Simulation summary

Within r2SCAN on r2SCAN+rVV10 geometries, a free-standing Hf$_{0.5}$Zr$_{0.5}$O$_2$ slab (parent phase: monoclinic P21/c, orientation: (001), cation layers: 6) (planes alternating Hf and Zr, 2×1 in-plane supercell, unpassivated, 2 In substituting Hf plus 1 O vacancy per 53 Å² surface cell, dopants mid-film) (remark: not checked against measurements) is found to have a solution energy per indium atom from bixbyite In$_2$O$_3$, releasing monoclinic HfO$_2$ of 0.869 eV per In.